Simulation summary

BLYP gives neutral antisite copper on the tin sublattice (CuSn) in hexagonal Cu₃Sn [No. 194] (24-site supercell, μ_Cu at the Cu-rich limit) (remark: doubtful: it includes the strain energy of another functional's geometry) a formation energy of -0.25 eV.

PET-MAD-S 1.6 (machine-learned potential) gives the neutral antimony vacancy (VSb) (site 4 of 6) in monoclinic Ga₂AlSb₃ [No. 6] (24-site supercell, all Δμ = 0 relative to the elemental phases) a formation energy of 3.39 eV.

MS2 predicts that neutral lithium in an interstitial position (Liᵢ) in hexagonal diamond elemental silicon [No. 194] (48-site supercell, all Δμ = 0 relative to the elemental phases) (remark: doubtful: it includes the strain energy of another functional's geometry) has a formation energy of 0.62 eV.

GGA-PBE gives a neutral P vacancy in GaP [R-3m] (28-atom cell, P-rich) (remark: doubtful: it includes the strain energy of another functional's geometry) a formation energy of 1.98 eV.

PBE+D3(BJ) predicts that a neutral Te-on-Bi antisite (next to 1 Se and 5 Te) in BiSbSeTe2 [P1] (30-atom cell, from the pure elements) (remark: doubtful) has a formation energy of 1.04 eV.

PET-OMat-S (machine-learned potential) predicts that the neutral arsenic vacancy (VAs) in chalcopyrite MgSnAs₂ (32-site supercell, all Δμ = 0 relative to the elemental phases) has a formation energy of 1.57 eV.

GGA-PBEsol gives a neutral Hf vacancy in CrTiHfN3 [Imm2] (30-atom cell, from the pure elements) (remark: doubtful: it includes the strain energy of another functional's geometry) a formation energy of 3.77 eV.

PBE+D3(BJ) gives the neutral hydrogen vacancy (VH) in alpha-NaH₂N (32-site supercell, all Δμ = 0 relative to the elemental phases) (remark: doubtful: it includes the strain energy of another functional's geometry) a formation energy of 2.44 eV.

GGA-PBEsol predicts that neutral antisite lithium on the titanium sublattice (LiTi) in tetragonal LiTi₂O₄ [No. 141] (28-site supercell, all Δμ = 0 relative to the elemental phases) has a formation energy of 1.07 eV.

r2SCAN+rVV10 gives the neutral chlorine vacancy (VCl) (5-fold site) in cubic Na₆MnCl₈ [No. 225] (30-site supercell, all Δμ = 0 relative to the elemental phases) a formation energy of 4.74 eV.

GGA-PBE gives the neutral titanium vacancy (VTi) in tetragonal lead(II) titanate [No. 99] (30-site supercell, all Δμ = 0 relative to the elemental phases) (remark: doubtful: it includes the strain energy of another functional's geometry) a formation energy of 11.74 eV.

r²SCAN gives the neutral copper vacancy (VCu) (next to 8 Al and 6 Cu) in orthorhombic IrCu₅Al₆ [No. 47] (24-site supercell, all Δμ = 0 relative to the elemental phases) a formation energy of 0.36 eV.

GGA-PBE gives a neutral Zn vacancy in Cu2ZnSnS4 [I-4] (32-atom cell, from the pure elements) a formation energy of 2.12 eV.

GGA-PBEsol predicts that the neutral aluminum vacancy (VAl) (site 1 of 2) in trigonal Ga₂AlAs₃ [No. 156] (36-site supercell, all Δμ = 0 relative to the elemental phases) (remark: doubtful: it includes the strain energy of another functional's geometry) has a formation energy of 3.95 eV.

PET-OMAD-S (machine-learned potential) gives the neutral silicon vacancy (VSi) (5-fold site) in tetragonal BaSc₄Si₃ [No. 123] (32-site supercell, all Δμ = 0 relative to the elemental phases) a formation energy of 2.43 eV.

GGA-PBE gives neutral antisite indium on the antimony sublattice (InSb) in trigonal ordered In₀.₅Ga₀.₅P₀.₅Sb₀.₅ [No. 156] (36-site supercell, all Δμ = 0 relative to the elemental phases) a formation energy of 0.64 eV.

PET-MAD-S 1.6 (machine-learned potential) predicts that a neutral Se vacancy (next to 3 Pt) in PdPtTe2Se2 [P3m1] (24-atom cell, from the pure elements) has a formation energy of 1.76 eV.

PET-OMat-S (machine-learned potential) predicts that the neutral arsenic vacancy (VAs) in rhombohedral ordered Ga₀.₅Al₀.₅As₀.₅Sb₀.₅ [No. 160] (28-site supercell, all Δμ = 0 relative to the elemental phases) has a formation energy of 2.81 eV.

TPSS gives the neutral indium vacancy (VIn) in a sheet of ordered In₀.₅Ga₀.₅Se (32-site supercell, all Δμ = 0 relative to the elemental phases) (remark: doubtful: it includes the strain energy of another functional's geometry) a formation energy of 2.74 eV.

r²SCAN predicts that the neutral zirconium vacancy (VZr) (site 2 of 2) in tetragonal ordered Hf₀.₂₅Zr₀.₇₅O₂ [No. 121] (24-site supercell, all Δμ = 0 relative to the elemental phases) (remark: doubtful: it includes the strain energy of another functional's geometry) has a formation energy of 17.00 eV.

PET-OMAD-S (machine-learned potential) predicts that the neutral mercury vacancy (VHg) in stannite-type Cu₂HgSiTe₄ (32-site supercell, all Δμ = 0 relative to the elemental phases) has a formation energy of 0.72 eV.

PET-OMat-S (machine-learned potential) gives neutral antisite thorium on the aluminum sublattice (ThAl) in tetragonal ThAl₄C₄ [No. 87] (27-site supercell, all Δμ = 0 relative to the elemental phases) a formation energy of 1.90 eV.

r²SCAN gives the neutral silicon vacancy (VSi) (site 8 of 8) in monoclinic Si₄C [No. 8] (30-site supercell, μ_Si at the Si-rich limit) (remark: doubtful: it includes the strain energy of another functional's geometry) a formation energy of 1.42 eV.

PW91 predicts that a neutral Ti-on-Hf antisite in Ti3HfCN3 [R3m] (32-atom cell, from the pure elements) (remark: doubtful: it includes the strain energy of another functional's geometry) has a formation energy of -0.22 eV.

LDA predicts that a neutral In vacancy (site 5 of 5) in In5As2Sb3 [Cm] (30-atom cell, from the pure elements) (remark: doubtful: it includes the strain energy of another functional's geometry) has a formation energy of 2.87 eV.

PET-OMat-S (machine-learned potential) predicts that a neutral Al interstitial in Ag2AlGaTe4 [I-4] (32-atom cell, from the pure elements) has a formation energy of 1.41 eV.

LDA gives neutral antisite molybdenum on the sulfur sublattice (MoS) (site 2 of 2) in 3R-moly disulfide [No. 160] (36-atom supercell at -1% equibiaxial strain parallel to (0001), Mo-rich growth conditions) (remark: doubtful: it includes the strain energy of another functional's geometry) a formation energy of 3.59 eV.

PET-MAD-S 1.6 (machine-learned potential) gives neutral antisite silicon on the carbon sublattice (SiC) (site 1 of 2) in 4H-carborundum (32-site supercell, μ_C at the C-rich limit) a formation energy of 5.80 eV.

GGA-PBEsol gives neutral antisite aluminum on the arsenic sublattice (AlAs) in orthorhombic ordered Ga₀.₇₅Al₀.₂₅As [No. 23] (in-plane strain: +0.5% biaxial, plane: (100), cell size: 32 atoms, μi = μi(pure element)) (remark: doubtful) a formation energy of 2.52 eV.

GGA-PBEsol predicts that a neutral H interstitial in ferroelectric LiTaO3 [R3c] (40-atom cell, from the pure elements) has a formation energy of 1.17 eV.

LDA gives neutral carbon in an interstitial position (Cᵢ) in cubic rhenium(VI) oxide (32-site supercell, μ_Re at the Re-rich limit) (remark: doubtful: it includes the strain energy of another functional's geometry) a formation energy of 3.50 eV.

GGA-PBE predicts that the neutral hydrogen vacancy (VH) in B2 caesium hydride (32-site supercell, μ_H at the H-rich limit) has a formation energy of 0.80 eV.